Simulation summary

TiPtZn (space group P3̄m1) / r²SCAN / titanium electric field gradient (Vzz) 1.86 ×10²¹ V/m² / η of the EFG at Ti 0.00 / magnitude of the Ti quadrupole coupling constant 11.1 MHz / frequency of the uppermost Ti NQR line 2.38 MHz
Sc₂CuZn (space group P4/mmm) / r²SCAN / scandium electric field gradient (Vzz) 0.16 ×10²¹ V/m² / η of the EFG at Sc 0.00 / magnitude of the Sc quadrupole coupling constant 0.875 MHz / frequency of the uppermost Sc NQR line 0.187 MHz / copper electric field gradient (Vzz) -0.04 ×10²¹ V/m² / zinc electric field gradient (Vzz) -0.02 ×10²¹ V/m²
AgBiSeS (space group P6₃mc) / r²SCAN+rVV10 / silver electric field gradient (Vzz) -6.22 ×10²¹ V/m² / η of the EFG at Ag 0.00 / bismuth electric field gradient (Vzz) -0.114 ×10²¹ V/m² / η of the EFG at Bi 0.00 / magnitude of the Bi quadrupole coupling constant 1.16 MHz / frequency of the uppermost Bi NQR line 0.194 MHz
CoAuSb₂ (space group P3̄m1) / r²SCAN / cobalt electric field gradient (Vzz) 3.05 ×10²¹ V/m² / η of the EFG at Co 0.00 / magnitude of the Co quadrupole coupling constant 30.9 MHz / frequency of the uppermost Co NQR line 6.63 MHz / antimony electric field gradient (Vzz) 10.6 ×10²¹ V/m² / η of the EFG at Sb 0.00